r²SCAN+U+rVV10 gives NaNi₂AlO₆ (space group Pmm2, No. 25) a density of 3.94 g/cm³ and an energy above competing phases of 54 meV/atom.
r²SCAN+rVV10 gives Sr₃Sn₂Se₅ (space group P1, No. 1) a density of 5.01 g/cm³, an energy above competing phases of 23 meV/atom and a cohesive energy of 4.23 eV/atom.
r²SCAN gives Zr₂Cu₃ (space group I4/mmm, No. 139) a density of 7.71 g/cm³, an energy above competing phases of 62 meV/atom, a cohesive energy of 4.73 eV/atom and a states at Fermi level of 0.42 per eV per atom.
r²SCAN predicts that Ac₂CoO₄ (space group I4/mmm, No. 139) has a calculated band gap of 1.44 eV.
RPBE predicts that CoNb₂S₆ (space group P3̄m1, No. 164) (remark: on (0001)) has a potential of zero charge in RPBE of 1.24 V and a double layer's capacitance in RPBE of 11.4 μF/cm².
HSE gives NiAs-type BaO (space group P63/mmc) a calculated band gap of 3.65 eV. As measured, BaO (NaCl structure, Fm-3m) has a band gap of 3.98 eV (2 K, direct, at X).
r²SCAN+rVV10 gives RbTe2Se (space group R3m) a volume of 35.2 Å³/atom.
r²SCAN+rVV10 predicts that AcSBr (space group Pnma, No. 62) has a volume of 28.5 Å³/atom.
r²SCAN predicts that MoGaGe (space group P6122) (remark: −0.85 eV on another face) has an adsorption energy of O by r2SCAN of -1.15 eV.
r²SCAN gives Fe₆CoGe (space group P4/mmm, No. 123) a bulk modulus of 165 GPa.
r²SCAN+rVV10 predicts that a (0001)-oriented surface of Co₂Al₂Te₅ (space group P6₃/mmc, No. 194) has a surface energy of 0.13 J/m2.
r²SCAN, against HSE06's band edges gives a Tl-on-Pb substitution (Tl_Pb) in α-Pb₃V₂O₈ a defect's donor level, below the conduction-band bottom of 2.66 eV, a dopant acceptor level above the valence-band top of 1.42 eV and a defect's deepest level, from the nearer band edge of 1.42 eV.
r²SCAN+rVV10 gives a (221̄)-oriented surface of K₃BiO (space group Cm, No. 8) (remark: may be polar) a surface energy of 0.34 J/m2.
r²SCAN+rVV10 predicts that CaYGaGeO₆ (space group Pm, No. 6) has a volume of 10.6 Å³/atom.
r²SCANh predicts that TlCuZn10S12 (space group Cm) has a formation energy of -0.89 eV/atom.
r²SCAN predicts that the dilute limit of Cu doping in Ti₃MoC₄ (space group P6₃/mmc, No. 194) has a heat of solution of Cu of 3.41 eV, a heat of solution of Cu at saturation of 3.41 eV, a change of volume by one atom of Cu of 9.2 Å³ and an excess of the heat at saturation over that from the element of 0.00 eV.
the study of adsorption in HSE06 (starting from r²SCAN's structures) gives a (121̄)-oriented surface of AgCuSn₅Te₇ (space group P1, No. 1) an adsorption energy of H by HSE06 of 0.10 eV.
r²SCAN+rVV10 predicts that Mg2P2Se6 (space group R-3) has a shear modulus of 18 GPa and a Young's modulus of 45 GPa.
r²SCAN predicts that ordered AgGa₀.₅Al₀.₅O₂ (space group P3̄m1, No. 164) has a calculated least direct gap of 2.69 eV and a calculated band gap with spin-orbit coupling of 1.49 eV.
r²SCAN predicts that K₃Pt₁₀Si₅ (space group R32, No. 155) has a volume of 17.9 Å³/atom.
HSE06+D3 predicts that B₁₇PN₁₈ (space group P3m1, No. 156) has a volume of 10.0 Å³/atom.
r²SCAN predicts that NaCu₅V₂O₁₂ (space group Pn3̄, No. 201) (remark: the magnetic order is undecided) has a largest atomic moment of 0.83 μB, a magnetisation of 0.12 T, a size of the spin polarisation at Fermi level of 100 % and a lead of parallel spins over the best other order of 0.0 meV per magnetic atom.
r²SCAN+U predicts that Ca7Cu16PdO32 (space group P2) (remark: the magnetic order is undecided) has a largest atomic moment of 0.43 μB, a magnetisation of 0.02 T, a size of the spin polarisation at Fermi level of 27 % and a lead of parallel spins over the best other order of 2 meV per magnetic atom.
r²SCAN+rVV10 predicts that AgHg₂CdInTeS₄ (space group C222₁, No. 20) has a density of 6.20 g/cm³ and a cohesive energy of 2.77 eV/atom.